Relaxed structures from a DFT study of an adatom of S on free-standing monolayer 1T-ZrS2

They can include metastable forms and reference structures, such as a clean host or a free molecule. Learned potentials proposed many of the starting structures, and made any amorphous part.

A slab (S73Zr36, charge -1, net moment 1 μB), relaxed in rev-vdW-DF2:
109
Lattice="21.9866 0 0 -10.9933 19.041 0 0 0 19" pbc="T T F"
S 3.677 4.231 7.643
S 7.343 4.216 7.634
S 1.819 7.402 7.612
S 5.507 7.399 7.599
S 9.181 7.4 7.633
S -3.686 10.589 7.649
S -0.02 10.59 7.614
S 3.66 10.59 7.612
S 7.335 10.567 7.641
S -1.852 13.766 7.649
S 5.478 1.041 7.691
S 9.173 1.044 7.661
S 12.87 1.038 7.73
S -0.037 4.201 7.711
S 11.024 4.213 7.662
S 14.697 4.203 7.729
S -1.86 7.395 7.651
S 12.843 7.402 7.66
S 16.496 7.395 7.683
S 10.999 10.602 7.69
S 14.651 10.596 7.674
S -5.524 13.768 7.677
S 1.827 13.781 7.651
S 5.504 13.799 7.71
S -3.683 16.922 7.675
S 0.012 16.925 7.684
S 1.836 1.074 7.758
S 18.334 4.193 7.765
S 9.149 13.74 7.755
S 12.792 13.806 7.774
S -7.392 16.928 7.774
S 3.704 16.934 7.765
S 16.657 0.961 7.982
S 20.079 0.959 8.023
S 7.377 17.04 8.023
S 10.895 16.982 8.008
Zr 1.823 9.526 9.05
Zr 7.351 0.002 9.118
Zr 1.866 3.23 9.145
Zr 5.518 3.182 9.107
Zr 9.175 3.169 9.102
Zr 7.338 6.342 9.071
Zr 11.004 6.338 9.101
Zr 14.675 6.329 9.143
Zr -0.007 6.365 9.089
Zr 3.672 6.362 9.063
Zr -5.499 9.521 9.12
Zr -1.841 9.524 9.081
Zr 5.487 9.506 9.062
Zr 9.164 9.498 9.105
Zr 12.834 9.501 9.117
Zr 7.296 12.636 9.143
Zr -3.67 12.697 9.116
Zr -0.008 12.699 9.082
Zr 3.645 12.691 9.088
Zr 14.652 12.697 9.146
Zr -5.502 15.87 9.146
Zr -1.834 15.869 9.121
Zr 0.024 19.035 9.144
Zr 3.712 0.008 9.229
Zr 14.706 0.01 9.238
Zr 16.505 3.127 9.238
Zr 12.837 3.167 9.154
Zr 18.312 6.346 9.169
Zr 11.01 12.649 9.229
Zr 1.828 15.876 9.17
Zr 0.113 0.113 9.295
Zr -1.835 3.197 9.253
Zr 9.119 15.712 9.293
Zr 5.476 15.858 9.254
Zr 12.821 15.87 9.32
Zr 7.463 18.964 9.803
S 5.503 5.312 10.533
S 9.157 5.292 10.549
S 7.312 8.446 10.532
S 0.006 8.487 10.53
S 3.651 8.471 10.515
S 1.814 11.619 10.53
S 7.342 2.126 10.564
S 10.981 2.119 10.586
S 3.707 2.17 10.606
S 12.816 5.298 10.585
S 16.483 5.343 10.639
S -1.804 5.367 10.626
S 1.855 5.359 10.562
S 10.991 8.446 10.563
S -3.655 8.496 10.576
S 14.66 8.472 10.579
S -5.487 11.633 10.579
S -1.83 11.635 10.551
S 5.449 11.582 10.561
S 9.135 11.572 10.604
S 12.851 11.599 10.628
S 3.611 14.746 10.625
S -3.657 14.802 10.58
S -0.023 14.785 10.577
S -5.452 17.979 10.629
S -1.838 17.977 10.58
S 1.783 17.962 10.639
S 14.625 2.135 10.676
S 0.097 2.295 10.709
S 7.222 14.635 10.708
S 11.016 14.724 10.733
S -7.284 14.784 10.66
S -9.075 18.005 10.733
S 18.305 2.301 10.829
S 5.328 17.905 10.829
S 8.505 17.148 11.401
S 9.556 18.968 11.401
